When a 2D sheet of LaOAt is calculated with HSE12, the conduction band minimum below the vacuum level is 2.02 eV. When the (101) surface of alpha-cristobalite GeO2 in P41212 (8.2 Å film) is calculated with DFT (r2SCAN), the conduction band minimum below the vacuum level is 4.85 eV. When a 2D sheet of silver tricyanomethanide (AgC₄N₃) in Ima2 (2-layer slab) is calculated with r2SCAN+D3(BJ), the conduction band minimum below the vacuum level is 2.63 eV. We ran BEEF-vdW on an ordered Hg₀.₂₅Zn₀.₇₅Te(010) slab in Cm (6.5 Å thick layer) and found that its conduction band minimum below the vacuum level is 4.01 eV. When a 2D sheet of Sn₄PtS₅Se₅ in Cm (2-layer slab) is calculated with rev-vdW-DF2 (remark: doubtful), the conduction band minimum below the vacuum level is 5.39 eV. We ran hybrid DFT (HSE06) on a ScBi₃S₆(001) slab in P2₁/m (11.0 Å thick layer) and found that its conduction band minimum below the vacuum level is 3.49 eV. We ran hybrid DFT (HSE06) on a Sr₂CdO₃(101̄0) slab in P3̄m1 (6.1 Å thick layer) (remark: doubtful: the cells may differ in a second way, such as a distortion that only some of them made, so their differences needn't come from the stated change) and found that its conduction band minimum below the vacuum level is 2.42 eV. We ran LAK on the (100) surface of Bi2Te2Se in P21/m (12.3 Å film) and found that its conduction band minimum below the vacuum level is 4.41 eV. When an ordered Si₀.₅Sn₀.₅(112̄0) slab in P6₃mc (8.4 Å layer with hydrogen surface passivation) is calculated with DFT (LDA), the conduction band minimum below the vacuum level is 3.28 eV. We ran TM on the (100) surface of Sr3SiCl2 in Immm (12.2 Å film) and found that its conduction band minimum below the vacuum level is 2.24 eV. When an YScN₂(110) slab in I4₁/amd (13.3 Å thick layer) is calculated with r2SCAN+D3(BJ)-ATM, the conduction band minimum below the vacuum level is 2.29 eV. When a 2D sheet of MgAl₂Se₄ in R3̄m (2-layer slab) is calculated with rVV10, the conduction band minimum below the vacuum level is 4.13 eV. When a Li₂ZnSiS₄(100) slab in I4̄ (5.5 Å thick layer) is calculated with DFT (PBEsol), the conduction band minimum below the vacuum level is 3.12 eV. When a Rb₂MoO₂S₂(001) slab in C2/c (8.4 Å thick layer) is calculated with DFT (r2SCAN), the conduction band minimum below the vacuum level is 3.18 eV. When a MgZn₃Se₃Te(112̄0) slab in R3m (4.1 Å thick layer) is calculated with DFT (PBEsol), the conduction band minimum below the vacuum level is 3.25 eV. When a sheet of TlF in Pbcm (2 layers) is calculated with rev-vdW-DF2, the conduction band minimum below the vacuum level is 2.59 eV.